Simulation summary

crystal, symmetry, system, method, quadrupole coupling eQVzz/h of ⁶⁷Zn [MHz], field-gradient asymmetry η, net spin on the atom (in its Voronoi cell) [electrons], net s spin on the atom (in its PAW sphere) [electrons], net p spin on the atom (in its PAW sphere) [electrons], net d spin on the atom (in its PAW sphere) [electrons]
wurtzite zinc(II) oxide, "P63mc, no. 186", "nitrogen-sulfur pair (N_O–S_O), charge +2, spin 1/2, about C1 symmetry, nucleus: Zn with 3 O at 1.95 to 1.97 Å and 1 N at 2.05 Å, 2.05 Å from the atom with the most spin", HSE06 hybrid DFT, 15.0, 0.52, 0.005, -0.002, -0.002, 0.008